crystal, space group, functional, result
Ag2LiS4U, "P2/m, No. 10", r²SCAN, m* of holes at 19° from the a-axis 0.28 m0; effective mass of holes in the b direction 1.0 m0; hole effective mass at 19° from the normal to the ab plane 1.1 m0
S4SnTl2U, "P2/m, No. 10", r²SCAN+rVV10, effective mass of holes in the b direction 0.68 m0
Cl3EuO12, "P63/m, No. 176", r²SCAN, mh (∥ ab) 38 m0; c-axis hole effective mass 16 m0
C8H6F3IO6S, "P-1, No. 2", r²SCAN+rVV10, effective hole mass parallel to a 3.5 m0; effective mass of holes at 2° to the b-axis 15 m0
CsKS3Ti, "C2/c, No. 15", r²SCAN+rVV10, hole band mass in a direction inclined at 15° to [001] 0.60 m0; effective hole mass along a direction tilted 15° from the normal to the b–c plane 1.2 m0
Ba5Bi2Sn, "Pnma, No. 62", r²SCAN+rVV10, effective hole mass parallel to a 1.0 m0; effective mass of holes in the b direction 1.4 m0; c-axis hole effective mass 2.5 m0
ClK3O4, "Immm, No. 71", r²SCAN, effective mass of holes in the b direction 3.3 m0; effective hole mass parallel to a 16 m0; c-axis hole effective mass 21 m0
O10Sr4Zr3, "Pbca, No. 61", r²SCAN, effective hole mass parallel to a 4.7 m0; effective mass of holes in the b direction 6.8 m0; c-axis hole effective mass 19 m0
K2MnS8Zr3, "R3m, No. 160", r²SCAN+rVV10, mh (∥ ab) 1.6 m0
NaUVO5, C2/c, r²SCAN+U, m* of holes at 6° from the a-axis 5.8 m0; hole effective mass at 6° from the normal to the ab plane 17 m0; effective mass of holes in the b direction 23 m0
CsAsTeO6, P312, r²SCAN, mh (∥ ab) 5.4 m0; c-axis hole effective mass 7.9 m0
LiTl2PaSe4, P2/m, r²SCAN+rVV10, hole effective mass at 2° from the normal to the ab plane 0.34 m0; effective mass of holes in the b direction 1.6 m0; m* of holes at 2° from the a-axis 2.1 m0
C8H22I6N2Pb, "P21/c, No. 14", r²SCAN+rVV10, c-axis hole effective mass 0.47 m0; effective mass of holes in the b direction 0.52 m0; hole effective mass perpendicular to the bc plane 35 m0
hexagonal O4PSm, -, r²SCAN, mh (∥ ab) 4.9 m0; c-axis hole effective mass 2.6 m0
Br4CsGa, "Pnma, No. 62", r²SCAN+rVV10, effective mass of holes in the b direction 1.4 m0; c-axis hole effective mass 26 m0; effective hole mass parallel to a 43 m0
Zn2FeCr3O8, R-3m, r²SCAN+U, mh (∥ ab) 4.4 m0; c-axis hole effective mass 3.6 m0
Cu2F7Li3, "Cmc21, No. 36", r²SCAN, c-axis hole effective mass 18 m0; effective mass of holes in the b direction 20 m0
Ag2AlS4Sb, "P1, No. 1", r²SCAN, hole mass 16° off [1−1−1] 0.77 m0; effective hole mass along a direction tilted 18° from the normal to the b–c plane 1.3 m0; hole mass 9° off [01−1] 2.4 m0
AuCs2I4, "P4/mmm, No. 123", r²SCAN+rVV10, mh (∥ ab) 1.0 m0; c-axis hole effective mass 20 m0
NiPS3, "R-3, No. 148", r²SCAN+rVV10, mh (∥ ab) 1.7 m0; c-axis hole effective mass 3.3 m0
F8SnY2, "C2/m, No. 12", r²SCAN, effective hole mass parallel to a 4.7 m0; effective mass of holes in the b direction 4.7 m0; effective hole mass along the ab-plane normal 20 m0
Cl3CsCu, "C2/m, No. 12", r²SCAN+rVV10, effective mass of holes in the b direction 4.8 m0; hole band mass in a direction inclined at 5° to [001] 9.9 m0; effective hole mass along a direction tilted 5° from the normal to the b–c plane 32 m0
NdO8RbW2, "C2/c, No. 15", r²SCAN, c-axis hole effective mass 3.0 m0; hole effective mass perpendicular to the bc plane 7.5 m0; effective mass of holes in the b direction 32 m0
RaSr2Te3, "P-3m1, No. 164", r²SCAN+rVV10, mh (∥ ab) 0.74 m0; c-axis hole effective mass 0.66 m0